Calculated properties

Q: What does r2SCAN+rVV10 give for the etch step (*O)SiF3 + NH3(g) → *OH + SiF3(NH2)(g) (NH3 breaking the last Si-O back bond; once the site has reacted with 2 HF) on amorphous SiO2 with 4.1 OH per nm² (at the Si that starts bonded to F at 1.56, F at 1.57, F at 1.57 and O at 1.60 Å, whose 1.60 Å bond breaks, 1.45 nm² cell) (remark: this method missed its lab check on barriers; a higher saddle may lie on the way; one patch of a glass that a learned potential made; one site of one small amorphous model; the surface is metastable, as it has a lower form)?
A: The intrinsic activation barrier (referenced to the adsorbed reactants) is 1.72 eV, the transition-state energy minus the sum of the isolated reactant energies is 0.76 eV and the backward activation energy Ea,b (adsorbed products as reference) is 0.73 eV.

Task: estimate the HSE06-D3(BJ)//r2SCAN+rVV10 result for the etch step (*Si)SiF3 + HF(g) + HF(g) → *SiH + HF(g) + SiF4(g) (HF breaking the last Si-Si back bond, with a second HF as the proton's relay; once the site has reacted with 2 HF) on Si(111), with one H on each top Si atom (1.15 nm² cell) (remark: r2SCAN+rVV10 missed its lab check on barriers).
Answer: ΔE‡ relative to the adsorbed state 1.90 eV, relative energy of the transition state, with the separated reactants as zero 1.29 eV and backward barrier from an intermediate 3.34 eV

Task: estimate the r2SCAN+rVV10 result for the reaction H* + H* → H2(g) (recombinative desorption) at an adatom and the nearest rest atom (Ge-H and Ge-H) on otherwise adsorbate-free Ge(111)-2×2 with adatoms (surface supercell of 1.66 nm²) (remark: this method missed its lab check on barriers; other bonds change too).
Answer: ΔE‡ 1.41 eV and energy barrier of the reverse surface reaction, from adsorbed products 0.87 eV